{"formula": "Ca2AsI", "sg": "R-3m", "xc": "rev-vdW-DF2", "magnetic moment [μB/atom]": 0.00}
{"formula": "PrPtCd4", "sg": "Cmcm", "xc": "r2SCAN meta-GGA", "remark": "4f moments left out", "magnetic moment [μB/atom]": 0.00}
{"formula": "CeCl2F2", "sg": "I4/mmm", "xc": "r²SCAN+rVV10", "magnetic moment [μB/atom]": 0.00}
{"formula": "strontium bromate (Sr(BrO3)2)", "sg": "Fdd2", "xc": "r²SCAN+rVV10", "magnetic moment [μB/atom]": 0.00}
{"formula": "Ti2BSb", "sg": "P63/mmc", "xc": "r2SCAN meta-GGA", "magnetic moment [μB/atom]": 0.00}
{"formula": "SnIn4", "sg": "R-3m", "xc": "r2SCAN meta-GGA", "magnetic moment [μB/atom]": 0.00}
{"formula": "RhMg2Ca", "sg": "Cmcm", "xc": "r2SCAN meta-GGA", "magnetic moment [μB/atom]": 0.00}
{"formula": "NaAgY2S4", "sg": "R-3m", "xc": "r2SCAN meta-GGA", "magnetic moment [μB/atom]": 0.00}
{"formula": "Cs2WCl6", "sg": "I4/mmm", "xc": "r²SCAN+rVV10", "magnetic moment [μB/atom]": 0.00}
{"formula": "GaAlSb2", "sg": "P3m1", "xc": "r²SCAN+rVV10", "magnetic moment [μB/atom]": 0.00}
{"formula": "delafossite silver indium oxide", "xc": "HSE06 hybrid DFT", "magnetic moment [μB/atom]": 0.00}
{"formula": "ZrI2", "sg": "P63/mmc", "xc": "HSE06+D3", "magnetic moment [μB/atom]": 0.00}
{"formula": "NbGaSr2O6", "sg": "I4/m", "xc": "r²SCANh", "magnetic moment [μB/atom]": 0.00}
{"formula": "SmBiO2S", "sg": "P3m1", "xc": "r2SCAN meta-GGA", "remark": "4f moments left out", "magnetic moment [μB/atom]": 0.00}
{"formula": "Pb2SnGeTe4", "sg": "R-3m", "xc": "r²SCAN+rVV10", "magnetic moment [μB/atom]": 0.00}
{"formula": "ordered Zr0.5Ti0.5N", "sg": "P4/mmm", "xc": "DFT (PBEsol)", "magnetic moment [μB/atom]": 0.00}